{"compound": "a single Hf adatom on Rh(111)", "method": "r²SCAN+rVV10", "remark": "this method missed its lab check on barriers; the slab's magnetism may be an artefact", "minimum activation energy for surface diffusion by hopping [eV]": 0.327}
{"compound": "a single Mg adatom on Al(110)", "method": "r²SCAN+rVV10", "remark": "this method missed its lab check on barriers", "minimum activation energy for surface diffusion by hopping [eV]": 0.339, "activation energy for adatom hopping in the second easiest direction [eV]": 0.754, "Ea for exchange with a surface atom [eV]": 0.344}
{"compound": "a single Pt adatom on Ag(111) under 3% of biaxial compression", "method": "RPBE", "remark": "not checked against measurements", "minimum activation energy for surface diffusion by hopping [eV]": 0.047}
{"compound": "a single W adatom on Ru(0001) with Mg in a quarter of its top layer", "method": "RPBE", "remark": "not checked against measurements; the added element's arrangement is assumed", "minimum activation energy for surface diffusion by hopping [eV]": 2.421, "Ea for exchange with a surface atom [eV]": 2.803}
{"compound": "Rh adatom on single-layer 1T-PtSe2", "method": "rev-vdW-DF2", "remark": "the same calculation in r2SCAN+rVV10 missed its lab check on barriers", "minimum activation energy for surface diffusion by hopping [eV]": 0.601}
{"compound": "individual Al atom on the (100) surface of W", "method": "RPBE", "remark": "the same calculation in r2SCAN+rVV10 missed its lab check on barriers", "minimum activation energy for surface diffusion by hopping [eV]": 1.272, "activation energy for adatom hopping in the second easiest direction [eV]": 1.565, "Ea for exchange with a surface atom [eV]": 1.743}
{"compound": "single W adatom on Cu(111) with Ga in a quarter of its top layer", "method": "GGA-PBEsol", "remark": "not checked against measurements; functionals disagree on its spin; the added element's arrangement is assumed", "minimum activation energy for surface diffusion by hopping [eV]": 0.182, "Ea for exchange with a surface atom [eV]": 0.583}
{"compound": "a single Ga adatom on Ni(111)", "method": "RPBE", "remark": "the same calculation in r2SCAN+rVV10 missed its lab check on barriers", "minimum activation energy for surface diffusion by hopping [eV]": 0.056}